First-principles data

O hopping along Si³⁺-CH2(for O)-Si⁴⁺ at a Si(001)/SiO2 interface, model A (across 2: Si-O-Si 124°) by PET-MAD (a learned potential) => formation energy relative to the atom in crystalline Si 0.812 eV, migration barrier 1.69 eV
H2FSi–OSiH3 molecular system by MP2 (PySCF) => Si-O bond energy 6.275 eV, reaction energy with an F atom -0.759 eV
substitutional S on Si site 1 of plane 3, with 4 Si nearest neighbors, in sample 17 of an amorphous Ti0.50Si0.50 contact to Si by r2SCAN (VASP, relaxed) => segregation energy from the bulk -0.775 eV, shift of the electron barrier -0.598 eV, volume added by the dopant -0.484 Å³
O hopping along Si⁰-Si²⁺-O at a thick Si(001)/SiO2 interface, model D (entry 16: Si-Si 2.31 Å, Si-O-Si 132°) by HSE06 (CP2K, on relaxed structures) => formation energy relative to the atom in crystalline Si -0.576 eV, energy change in the hop 5.25 eV
Li hopping along O-Si⁴⁺-O at a Si(001)/SiO2 interface, model B (around 15: Si-O-Si 143° and 135°) at -1.5% strain with charge +1 by PET-MAD (a learned potential) => formation energy relative to the atom in crystalline Si and a host with the same charge -1.64 eV, energy change in the hop 0.284 eV
Ge hopping along Si⁴⁺-O-Si⁴⁺ in amorphous SiO2, model G (across 21: Si-O-Si 130°) by HSE06 hybrid DFT => formation energy relative to the atom in crystalline Si 3.17 eV, energy change in the hop -0.304 eV, migration barrier 1.36 eV
single Be atom hopping along the O-Si⁴⁺-O unit at site 10, with Si-O-Si bond angles of 135° and 133°, in model C of the SiO2/Si(110) interface by PET-MAD (a learned potential) => formation energy relative to the atom in crystalline Si 1.38 eV, migration barrier 1.37 eV
phosphorus dopant occupying germanium site 3, surrounded by 4 Ti, 2 Ge and 1 Si, in the film of an a-Ti0.50(Si,Ge)0.50-on-Si0.5Ge0.5 contact (sample 4) by r2SCAN (our DFT code, unrelaxed) => segregation energy from the bulk -1.14 eV, shift of the electron barrier -0.0361 eV
Si migration along O-Si⁴⁺-O in amorphous SiO2 under +2.0% strain (model E, around site 32, Si-O-Si angles 120° and 133°) by HSE06 (VASP, on relaxed structures) => energy change in the hop 0.334 eV, migration barrier 1.21 eV
As dopant occupying Si site 2 in plane 2 of an amorphous Ti0.50Si0.50 contact to Si (1 Ti and 4 Si nearest neighbors, sample 26) by PET-MAD (a learned potential, unrelaxed) => segregation energy from the bulk 0.134 eV
O* on the Au(111)-supported Pt monolayer by PET-MAD (a learned potential) => O adsorption energy at 1/4 ML -2.66 eV, O adsorption energy from 1/4 to 1/2 ML -1.80 eV, O adsorption energy from 1/2 to 1 ML -0.56 eV, upright O vibration at 1/4 ML 352 cm⁻¹
(20-21) GB in Ru with C occupying interstitial site 1 and S substituting for Ru at the expanded site by PET-MAD (a learned potential) => segregation energy per defect -0.657 eV, boundary energy -0.0542 J/m², excess volume 1.01 Å